r²SCAN run on Ba1 Dy2 O4 (Pnma, no. 62) finished: barium 5p occupation number per atom = 5.9, DOS-weighted average of E − E_VBM over occupied Ba 5p states = -10.66 eV, dysprosium 5d occupation number per atom = 1.3, DOS-weighted average of E − E_VBM over occupied Dy 5d states = -1.92 eV, oxygen 2p occupation number per atom = 5.0, DOS-weighted average of E − E_VBM over occupied O 2p states = -1.31 eV
r²SCAN run on SrRhZn2 (Cmcm) finished: free-carrier plasma energy without interband screening = 4.46 eV, lowest of the three principal unscreened plasma energies = 2.70 eV, lowest plasmon energy ħω_pl = 10.20 eV, −ε_1/ε_2 at 633 nm = 0.50, solar absorptance α_s (opaque) = 38 %, visible light transmittance of a 10 nm film = 33 %
r²SCAN run on Pd2 Pt3 Rh3 (C2/m, no. 12) finished: ⟨V_Bader⟩(Rh) = 13.9 Å3, ⟨V_Bader⟩(Pd) = 14.0 Å3, ⟨V_Bader⟩(Pt) = 15.9 Å3
r2SCAN+rVV10 run on C24H24N2O12 (P-1) finished: first-neighbor distance r(H–O) = 0.98 Å, first-neighbor distance r(C–H) = 1.08 Å, first-neighbor distance r(H–N) = 1.08 Å, first-neighbor distance r(C–O) = 1.26 Å, d_NN(C–C) = 1.37 Å
r²SCAN run on Bi1 In6 Zn1 (C2/m, no. 12) finished: zinc 3d occupation number per atom = 10, DOS-weighted average of E − E_F over occupied Zn 3d states = -7.54 eV, indium 5s occupation number per atom = 1.3, DOS-weighted average of E − E_F over occupied In 5s states = -4.76 eV, indium 5p occupation number per atom = 1.8, DOS-weighted average of E − E_F over occupied In 5p states = -3.55 eV
r²SCAN run on As1 Co1 P1 (P21, no. 4) finished: B/G ratio = 1.32, longitudinal sound velocity = 6.98 km s⁻¹, transverse elastic wave velocity v_t = 4.29 km s⁻¹, average sound velocity = 4.73 km s⁻¹, characteristic Debye temperature Θ = 583 K, glass limit of κ_lat = 1.5 W/(m·K)
r²SCAN run on Ag2 Cl2 F1 (Cc, no. 9) finished: E_f = -0.80 eV atom⁻¹
r²SCAN run on RaMgCr2O8 (P-3m1) finished: density of states effective mass for electrons = 11 m_0, conduction-band effective DOS at room temperature = 9e+20 cm^-3, energy difference between the first and second conduction bands = 0.00 eV, hole mass = 2.5 m_0, valence-band density-of-states effective mass = 4.2 m_0, effective valence band density of states (300 K) = 2.2e+20 cm^-3